Simulation summary

## one Ca atom on a free-standing 1H-WSe₂ sheet with an O impurity on one Se site of the upper surface, where it lands from above, in a periodic sheet of 81 atoms
HSE06+rVV10 on r²SCAN+rVV10 geometries results
remark: the spin state depends on the k-mesh
highest occupied molecular orbital (HOMO) energy with respect to the vacuum on the atom's side of the sheet: -3.57 eV
ε_LUMO relative to E_vac on the atom's side: -3.27 eV

## one Cd atom on free-standing monolayer 1T-ZrS2 with one S vacancy in the upper face, where it lands from above, in a periodic sheet of 47 atoms
r²SCAN+rVV10 results
remark: the spin state depends on the k-mesh
highest occupied molecular orbital (HOMO) energy with respect to the vacuum on the atom's side of the sheet: -5.00 eV
ε_LUMO relative to E_vac on the atom's side: -4.91 eV

## single Pb atom on S-deficient freestanding monolayer 1H-WS₂, two neighbouring S atoms removed from the top surface, where it lands from above, in a periodic sheet of 79 atoms
HSE06+rVV10 on r²SCAN+rVV10 geometries results
highest occupied molecular orbital (HOMO) energy with respect to the vacuum on the atom's side of the sheet: -5.43 eV
ε_LUMO relative to E_vac on the atom's side: -4.56 eV

## Sr adatom on free-standing 1H-WS₂ monolayer with a WS_3 vacancy cut from the upper face, one W removed with three of its S neighbours, where it lands from above, in a periodic sheet of 77 atoms
HSE06+rVV10 on r²SCAN+rVV10 geometries results
highest occupied molecular orbital (HOMO) energy with respect to the vacuum on the atom's side of the sheet: -4.68 eV
ε_LUMO relative to E_vac on the atom's side: -3.81 eV

## one Cs atom on a free-standing 1H-WS₂ sheet with an O impurity on one S site of the upper surface, where it lands from above, in a periodic sheet of 81 atoms
r²SCAN+rVV10 results
remark: the spin state depends on the k-mesh
highest occupied molecular orbital (HOMO) energy with respect to the vacuum on the atom's side of the sheet: -3.15 eV
ε_LUMO relative to E_vac on the atom's side: -3.09 eV

## V adatom on a free-standing 1T-ZrS₂ monolayer with a nearest-neighbour S divacancy across the layer, one vacancy in the top and one in the bottom face, where it lands, in a periodic sheet of 46 atoms
HSE06+rVV10 on r²SCAN+rVV10 geometries results
highest occupied molecular orbital (HOMO) energy with respect to the vacuum on the atom's side of the sheet: -5.35 eV
ε_LUMO relative to E_vac on the atom's side: -4.84 eV

## one V atom on a free-standing 1H-WS₂ sheet with an O impurity on one S site of the upper surface, where it lands from above, in a periodic sheet of 81 atoms
HSE06+rVV10 on r²SCAN+rVV10 geometries results
highest occupied molecular orbital (HOMO) energy with respect to the vacuum on the atom's side of the sheet: -5.07 eV
ε_LUMO relative to E_vac on the atom's side: -3.62 eV

## Pb adatom on a free-standing 1T-HfS₂ monolayer with a nearest-neighbour S divacancy across the layer, one vacancy in the top and one in the bottom face, where it lands, in a periodic sheet of 46 atoms
r²SCAN+rVV10 results
remark: the spin state depends on the k-mesh
highest occupied molecular orbital (HOMO) energy with respect to the vacuum on the atom's side of the sheet: -4.77 eV
ε_LUMO relative to E_vac on the atom's side: -4.67 eV